Simulation summary

Pd<sub>3</sub>Al<sub>2</sub> [I4/mmm] | PBEsol | ω<sub>log</sub> 13.2 meV | twice the first moment of the Eliashberg function α²F(ω) 103 meV²
marcasite-type copper diselenide | PBEsol | ω<sub>log</sub> 11.7 meV | intrinsic London penetration depth 50 nm | intrinsic coherence length ξ<sub>0</sub> 714 nm | twice the first moment of the Eliashberg function α²F(ω) 101 meV²
TiIn [P4/mmm] | PBEsol | ω<sub>log</sub> 19.0 meV | twice the first moment of the Eliashberg function α²F(ω) 116 meV²
Ti2RhB2 [Cmmm] | PBEsol | ω<sub>log</sub> 24.1 meV | intrinsic London penetration depth 49 nm | intrinsic coherence length ξ<sub>0</sub> 575 nm | superconducting gap variation over the Fermi surface 92 % | twice the first moment of the Eliashberg function α²F(ω) 559 meV²
Li<sub>2</sub>ZnSi [P6<sub>3</sub>/mmc] | r2SCAN | ω<sub>log</sub> 24.9 meV | r2SCAN product λ⟨ω²⟩ of EPC constant and mean square phonon frequency 191 meV²
full-Heusler LiIrGa<sub>2</sub> | PBEsol | ω<sub>log</sub> 9.3 meV | intrinsic London penetration depth 36 nm | intrinsic coherence length ξ<sub>0</sub> 171 nm | superconducting gap variation over the Fermi surface 35 % | twice the first moment of the Eliashberg function α²F(ω) 165 meV²
BaAuInSb [Cmcm] | PBEsol | ω<sub>log</sub> 6.3 meV | intrinsic London penetration depth 74 nm | intrinsic coherence length ξ<sub>0</sub> 214 nm | superconducting gap variation over the Fermi surface 83 % | twice the first moment of the Eliashberg function α²F(ω) 57 meV²
Nb<sub>5</sub>W [Cmmm] | PBEsol | ω<sub>log</sub> 14.5 meV | intrinsic London penetration depth 35 nm | intrinsic coherence length ξ<sub>0</sub> 46 nm | superconducting gap variation over the Fermi surface 41 % | twice the first moment of the Eliashberg function α²F(ω) 295 meV²
Sc<sub>3</sub>PbC [Pm-3m] | PBEsol | ω<sub>log</sub> 28.0 meV | twice the first moment of the Eliashberg function α²F(ω) 204 meV²
CaYMg2 [Fm-3m] | PBEsol | ω<sub>log</sub> 14.3 meV | twice the first moment of the Eliashberg function α²F(ω) 101 meV²
cubic Laves phase HfW<sub>2</sub> | PBEsol | ω<sub>log</sub> 16.4 meV | twice the first moment of the Eliashberg function α²F(ω) 69 meV²
SrCuSi [P-6m2] | PBEsol | ω<sub>log</sub> 16.4 meV | intrinsic London penetration depth 47 nm | intrinsic coherence length ξ<sub>0</sub> 2837 nm | twice the first moment of the Eliashberg function α²F(ω) 168 meV²
TaNbB4 [P6/mmm] | PBEsol | ω<sub>log</sub> 28.8 meV | intrinsic London penetration depth 30 nm | intrinsic coherence length ξ<sub>0</sub> 73 nm | superconducting gap variation over the Fermi surface 48 % | twice the first moment of the Eliashberg function α²F(ω) 1486 meV²
TlCu<sub>2</sub>Se<sub>2</sub> [I4/mmm] | PBEsol | ω<sub>log</sub> 9.3 meV | twice the first moment of the Eliashberg function α²F(ω) 52 meV²